Computed values

When Ga5IrLa [No. 123] is calculated with HSE06, the bulk modulus is 92 GPa.